Computed values

- GeAs2Te4 (R-3m), Mn substituting for Ge, 1 in 4: rVV10 net spin magnetization integrated over the cell 5 μ_B, largest on-site spin moment 4.179 μ_B
- Li3ScB2O6 (P21/c), substitutional Si on the B site, 1 out of 8: GAM net spin magnetization integrated over the cell 0.999 μ_B, largest on-site spin moment 0.291 μ_B
- As2Se3, substitutional Si on the As site (6-fold site) in a sheet, doped with 6.25% silicon: PBEsol (remark: doubtful) net spin magnetization integrated over the cell 0.494 μ_B, largest on-site spin moment 0.062 μ_B
- Zn3WN4 (Pmn21), substitutional Bi on the Zn site (site 2 of 2), 1 out of 12: PBEsol net spin magnetization integrated over the cell 0.973 μ_B, largest on-site spin moment 0.103 μ_B
- Sc2V2O7 (C2/m), Mn substituting for Sc, 1 in 6: PBEsol net spin magnetization integrated over the cell 10 μ_B, largest on-site spin moment 3.903 μ_B
- ordered Ba2AuAs0.5P0.5 (P2/m), neutral Cu at an interstitial site, 32 atoms/cell: BEEF-vdW (remark: doubtful) net spin magnetization integrated over the cell 0.287 μ_B, largest on-site spin moment 0.004 μ_B
- beta-Mn3Al9Si, substitutional Ga on the Al site (13-fold site), 1 out of 18: LDA (remark: doubtful: the moment doesn't fit the electron count, so bands are partly filled on this k-mesh) net spin magnetization integrated over the cell 5.04 μ_B, largest on-site spin moment 0.928 μ_B
- PtNiF2 (R-3m), neutral Pt-on-Ni antisite, 36-atom cell: HSE06 net spin magnetization integrated over the cell 16.89 μ_B, largest on-site spin moment 1.758 μ_B
- GaAlBN3 (Cmc21), neutral B self-interstitial, 24 atoms/cell: r²SCAN+D3(BJ)-ATM net spin magnetization integrated over the cell 1 μ_B, largest on-site spin moment 0.122 μ_B
- Ta2SnO6 (C2/c), Nb substituting for Sn, 1 in 4: r²SCAN+rVV10 net spin magnetization integrated over the cell 3 μ_B, largest on-site spin moment 1.245 μ_B
- Sr2SiCN4 (C2/m), substitutional Sb on the Si site, 1 out of 4: PBEsol net spin magnetization integrated over the cell 0.999 μ_B, largest on-site spin moment 0.178 μ_B
- wurtz-stannite Cu2CdSiS4, substitutional Br on the S site (site 2 of 3), 1 out of 16: LDA net spin magnetization integrated over the cell 0.926 μ_B, largest on-site spin moment 0.473 μ_B
- BaSr2O (Fd-3m), substitutional La on the Sr site, 1 out of 16: MS-PBEl (remark: doubtful: the moment doesn't fit the electron count, so bands are partly filled on this k-mesh) net spin magnetization integrated over the cell 0.777 μ_B, largest on-site spin moment 0.103 μ_B
- RbCu2Br3 (Cmcm), neutral Br vacancy (5-fold site), 24-atom cell: r²SCAN+D3(BJ) net spin magnetization integrated over the cell 1 μ_B, largest on-site spin moment 0.126 μ_B
- vacancy-ordered double perovskite Rb2TeI6 (P4/mnc), neutral I vacancy (3-fold site), 36 atoms/cell: PBEsol net spin magnetization integrated over the cell 1 μ_B, largest on-site spin moment 0.342 μ_B
- Sr2ZnO2I2 (C2/m), substitutional Al on the Zn site, 1 out of 6: EV93 net spin magnetization integrated over the cell 1.011 μ_B, largest on-site spin moment 0.107 μ_B